DFT results

Si in Fd3̄m, cleavage through a sheet of P on Si sites in the (100) plane, P areal density 1.69 nm⁻², i.e. 1 per 4 in-plane primitive cells, uncharged cell, interlayer spacing 1.36 Å at the cut / DFT (r2SCAN) / cleavage stress σ at an opening of 0.25 Å (unrelaxed) 18.9 GPa / cleavage stress σ at an opening of 0.45 Å (unrelaxed) 28.7 GPa / cleavage stress σ at an opening of 0.65 Å (unrelaxed) 31.9 GPa / cleavage stress σ at an opening of 0.9 Å (unrelaxed) 27.6 GPa / cleavage stress σ at an opening of 1.4 Å (unrelaxed) 15.6 GPa / cleavage stress σ at an opening of 2.2 Å (unrelaxed) 5.70 GPa